Computed values

formula & symmetry & system & method & remark & result \\
\hline
SrAl2Ge2O8 & P-3 & electrons & HSE06+SOC & - & S (600 K, doping 1e+18 cm⁻³) -478 uV/K; S (600 K, doping 1e+19 cm⁻³) -283 uV/K; S (600 K, doping 1e+20 cm⁻³) -113 uV/K \\
NaMnP & P4/nmm & evaluated at temperature T = 600 K & r2SCAN meta-GGA & - & third-order anharmonic force in classically sampled thermal configurations as a percent of the harmonic force 27; percent of heat-carrying phonon scattering due to four-phonon processes 14; coherence contribution to lattice thermal conductivity in percent 6 \\
CsTbS2 & R-3m & - & r2SCAN+rVV10 and r2SCAN & - & effective LO phonon energy ħω_LO 33 meV \\
AgCdInSe3 & Cm & holes & r2SCAN+SOC & The undoped crystal's own electrons and holes change the coefficient by 10 μV/K or more up to 10¹⁸ per cm³ at 300 K, up to 10¹⁹ at 600 K and up to 10²⁰ at 900 K, and the second set's often at heavier doping and lower temperature too. Those values, of which some even have their sign reversed, hang on the gap, and on giving electrons and holes the same relaxation time. r2SCAN usually makes a gap too narrow. HSE06 gives these bands a gap of 0.71 eV & S (300 K, doping 1e+18 cm⁻³) 473 uV/K; S (300 K, doping 1e+19 cm⁻³) 351 uV/K; S (300 K, doping 1e+20 cm⁻³) 160 uV/K; S (300 K, doping 1e+21 cm⁻³) 27 uV/K \\